hydroxylated wurtzite ZnO(0001) (5.6 bridging OH/nm²), surface Zn atom (bonded to 3 O, and to F of the adsorbate; 1.4 Å below the adsorbate-free surface's top heavy atom) beside intact adsorbed MoF6, surface coverage 0.92 nm⁻² by HSE06 ΔSCF on r2SCAN+rVV10 geometries (remark: its lab check passed, but had no case like this; the slab has an unscreened polarization field; partly dissociated, with a bond stretched by over 18%; the slab's own field lowers the top's lines by roughly 0.2 eV against the substrate's; a bond of the surface opens) => ΔBE(Zn 2p3/2) vs. the substrate peak -0.02 eV